formula; case; functional; remark; E_bind (>0 if bound) with respect to 2 separate H_i at 3.5 Å inside a-SiO₂, EF at the a-La₂O₃ valence-band maximum [eV]
O-deficient site (V_O) with 2 H added, close to the a-La₂O₃/a-SiO₂ interface; distance from interface 1 into the amorphous La₂O₃: 0.5 Å; r²SCAN; "one site in one model; a nearby site is lower; a lower state of another sort isn't counted; includes a wider rearrangement of the stack; a lower structure may be missing; the passivant doesn't stay bonded at the defect; an unsure charge correction; not checked against measurements"; 1.16